* NaSnP [P6_3mc]: r2SCAN+rVV10 average volume per atom 25.1 A^3/atom
* wurtz-kesterite Li2ZnSnSe4, (100) surface: r2SCAN meta-GGA E_surf 0.41 J/m^2
* Ba8W7MoN24 [P1]: HSE06 hybrid DFT theoretical fundamental gap including spin–orbit effects 2.19 eV, ρ 6.97 g/cc, energy relative to the most stable decomposition products 59 meV/atom
* ZnIn2GeN4 [I-42m]: HSE06 hybrid DFT theoretical E_gap 1.57 eV
* LuAlO3 [Pnma]: PBE0 theoretical E_gap 8.48 eV
* Gd4Si2O7Se3 [I41/amd]: r2SCAN meta-GGA average volume per atom 15.7 A^3/atom
* Fe2Co5Ge [Pbam], (041) surface: r2SCAN meta-GGA WF 4.83 eV
* Ca3TeO6 [R-3]: HSE06 hybrid DFT theoretical E_gap 5.07 eV
* Ti16Sn3RuO40 [P1]: r2SCAN meta-GGA average volume per atom 10.7 A^3/atom
* Sc5Sb2Te2 [Cmce], (111) surface: r2SCAN+rVV10 E_surf 1.03 J/m^2
* Na2BaTa2O7 [I4/mmm], (001) surface: r2SCAN meta-GGA E_surf 0.49 J/m^2
* CaCu2Sn2 [P4/nmm], (201) surface: r2SCAN meta-GGA WF 3.89 eV
* CuHg2BSe4 [I-4]: r2SCAN meta-GGA bulk modulus K 67 GPa
* Ce3Si4 [Immm]: r2SCAN meta-GGA net magnetization 0.26 μB per atom
* Cd2Ga2O5 [Pbca]: r2SCAN meta-GGA average volume per atom 12.1 A^3/atom
* LaSnO [P4/nmm]: r2SCAN+rVV10 average volume per atom 23.1 A^3/atom
* Ta2Nb2C3 [R-3m]: r2SCAN meta-GGA net magnetization 0.00 μB per atom
* Ti3Se4 [P63/m]: r2SCAN+rVV10 bulk modulus K 67 GPa
* InHf3N2 [P63/mmc], neutral N vacancy, N-rich: r2SCAN meta-GGA energy of formation 3.73 eV
* monoclinic Sr2SiO4: r2SCAN+rVV10 shear modulus of elasticity 52 GPa, modulus of elasticity 131 GPa
* AgVTeO6 [P-31c]: r2SCAN meta-GGA ΔE_f -1.41 eV per atom
* Ca5Ni2Sb [I4/mcm]: r2SCAN meta-GGA bulk modulus K 38 GPa
* Gd3Pd2Tl3 [P-62m]: r2SCAN meta-GGA largest atomic magnetic moment 7.11 Bohr magnetons, saturation magnetization 0.00 T, magnitude of the spin polarisation P at the Fermi energy 0.00 %, energy gain of the FM state over the most stable alternative spin configuration -8 meV per magnetic atom
* Bi2Ga2Te5 [P-3m1]: rev-vdW-DF2 average volume per atom 30.8 A^3/atom
* CoRh2O4 [Fd-3m], (111) surface: r2SCAN meta-GGA (remark: may be polar) E_surf 1.58 J/m^2
* CaAlO(BO3) [Ccc2]: HSE06 hybrid DFT net magnetization 0.00 μB per atom
* Y4Fe3Al16 [P4/mmm], neutral Fe vacancy, Fe-rich: r2SCAN meta-GGA energy of formation 0.29 eV
* PbS3 [P21/m]: HSE06 hybrid DFT theoretical E_g^dir 0.69 eV
* In2SiTe6 [C2/c]: r2SCAN meta-GGA average volume per atom 39.8 A^3/atom
* Ta2Mn3Ir [R-3m], (10-17) surface: r2SCAN meta-GGA WF 4.05 eV
* CaIr2P2 [P3221], temperature: 300: Boltzmann equation in PET-MAD, on a structure that the potential relaxed and DFT didn't average phonon thermal conductivity at 300 K from Boltzmann transport with an ML potential 1.18 W/(m K), largest principal value of the lattice thermal conductivity tensor at 300 K (machine learning interatomic potential, phonon BTE) 2.10 W/(m K), lattice thermal conductivity along the least conductive direction at 300 K (BTE, machine-learned potential) 0.73 W/(m K), MLIP-based Boltzmann-transport lattice thermal conductivity anisotropy (highest/lowest direction) at 300 K 2.88, average isotopically pure lattice thermal conductivity at 300 K (BTE, machine-learning potential) 1.20 W/(m K), MLIP-BTE average phonon linewidth normalized by frequency at 300 K 2.12 %
* ScInO3 [R-3]: HSE06 hybrid DFT ΔE_f -2.65 eV per atom